With HSE06 ΔSCF on r2SCAN geometries, we obtain for a Ga atom (with a share of the trapped electrons; neighbours O at 1.88, 1.90, 1.98 and 2.01 Å; nearest metal In at 2.62 Å; 4.37 Å from the defect) at interstitial H (charge -1; as a hydroxyl; nearest metals Ga at 2.2 Å, In at 2.5 Å, Zn at 2.6 Å, Ga at 2.7 Å and Ga at 2.8 Å) in amorphous InGaZnO$_4$ generated with a cooling rate of 3 K/ps (remark: not checked against measurements; a learned potential made the glass; it may ionize in a larger cell; metals trap two of the electrons, and in HSE06 such forms are almost never as stable as charge +1; includes a lasting rearrangement of the glass; without the cell's charged background, about 0.2 eV higher per unit of positive charge) a ΔBE(Ga 2p) relative to the Ga mean in the defect-free film of -0.23 eV.